Computed values

1. amorphous In-Ga-Zn oxide (In:Ga:Zn = 4:1:1), O atom (of a hydroxyl; neighbours Zn at 1.92 Å (which has 5 O), In at 2.26 Å (5 O); H at 0.974 Å; 0.97 Å from the defect) at interstitial H (charge -1; as a hydroxyl; nearest metals Zn at 2.5 Å, In at 2.8 Å, In at 2.8 Å, Ga at 3.0 Å and Ga at 3.1 Å): r²SCAN (remark: such values missed their lab check; a learned potential made the glass; it may ionize in a larger cell; metals trap two of the electrons, and in HSE06 such forms are almost never as stable as charge +1) ¹⁷O quadrupole coupling constant (C_Q) -5.95 MHz, asymmetry parameter η of the electric field gradient tensor 0.53
2. amorphous Ga$_{2}$O$_{3}$, O atom (bonded to 3 Ga at 1.86 to 1.89 Å) (the 3rd highest in coupling of 3 such), defect-free, melt-quenched sample 1: LAK on r²SCAN geometries (remark: such values missed their lab check; a learned potential made the glass) ¹⁷O quadrupole coupling constant (C_Q) 4.94 MHz
3. InGaZnO$_{4}$ (amorphous, quench rate = 270 K/ps), O atom (bonded to 3 In at 2.07 to 2.10 Å), defect-free, melt-quenched sample 5: HSE06 on r²SCAN geometries (remark: such values missed their lab check; a learned potential made the glass) ¹⁷O quadrupole coupling constant (C_Q) 5.06 MHz
4. a-InGaZnO (In:Ga:Zn = 10:1:1), O atom (bonded to 4 In at 2.19 to 2.30 Å), defect-free, melt-quenched sample 3: r²SCAN (remark: such values missed their lab check; a learned potential made the glass) ¹⁷O quadrupole coupling constant (C_Q) 2.61 MHz, asymmetry parameter η of the electric field gradient tensor 0.56
5. amorphous InGaO_x (In/Ga = 1/2), O atom (bonded to 2 In and 1 Ga; 3.19 Å from the defect) at an O vacancy (charge +2; the missing O was bonded to 4 In; nearest metals In at 2.0 Å, In at 2.2 Å, In at 2.5 Å, Ga at 3.2 Å and In at 3.5 Å): r²SCAN (remark: such values missed their lab check; a learned potential made the glass; includes a lasting rearrangement of the glass) ¹⁷O quadrupole coupling constant (C_Q) 4.66 MHz, asymmetry parameter η of the electric field gradient tensor 0.37
6. amorphous Ga-Zn oxide (Ga:Zn = 5:1), O atom (bonded to 3 Ga and 1 Zn at 1.92 to 2.03 Å), defect-free, quenched sample 1: LAK on r²SCAN geometries (remark: such values missed their lab check; a learned potential made the glass) ¹⁷O quadrupole coupling constant (C_Q) 1.52 MHz
7. amorphous GaZnO_x (Ga/Zn = 1/1), O atom (bonded to 2 Ga and 2 Zn; 3.93 Å from the defect) at interstitial H (charge -1; as a hydroxyl; nearest metals Zn at 2.5 Å, Ga at 2.6 Å, Zn at 2.6 Å, Zn at 2.6 Å and Zn at 2.6 Å): LAK on r²SCAN geometries (remark: such values missed their lab check; a learned potential made the glass; it may ionize in a larger cell; metals trap two of the electrons, and in HSE06 such forms are almost never as stable as charge +1; includes a lasting rearrangement of the glass) ¹⁷O quadrupole coupling constant (C_Q) 3.04 MHz
8. a-InGaZnO (In:Ga:Zn = 1:3:6), O atom (bonded to 1 In, 1 Ga and 1 Zn; 3.36 Å from the defect) at an O vacancy (charge +2; the missing O was bonded to 2 In, 1 Ga and 1 Zn; nearest metals In at 2.0 Å, Zn at 2.2 Å, Ga at 2.3 Å, In at 2.7 Å and Zn at 3.3 Å): LAK on r²SCAN geometries (remark: such values missed their lab check; a learned potential made the glass; includes a lasting rearrangement of the glass) ¹⁷O quadrupole coupling constant (C_Q) 4.02 MHz